DFT results

Within r²SCAN, Sc3TaOs2Cu in I4mm, #107 is found to have a formation energy of -0.41 eV/atom.
KMgSb in P4/nmm, #129 was studied in r2SCAN+rVV10, where its formation energy equals -0.74 eV/atom.
Mo7O(P2O7)6 in Amm2, #38 was studied in r2SCAN+U, where its formation energy equals -2.29 eV/atom.
Li7Co4O11 in P1 was studied in r2SCAN+U, where its formation energy equals -1.64 eV/atom.